Calculated properties

Compound, System, Functional, Remark, Bader charge of the reacting H atom at the transition state [e], Bader charge of the reacting Ru atom at the transition state [e]
"hydroxylated monoclinic HfO2(-111), with 2.3 terminal OH and 2.3 bridging OH per nm²", "reaction O-H* + RuCp2 → O-Ru(C5H5)* + CpH (RuCp2 = bis(cyclopentadienyl)ruthenium), 1.31 nm² cell", r2SCAN+rVV10, the reference surface relaxed to a lower form, 0.17, 0.79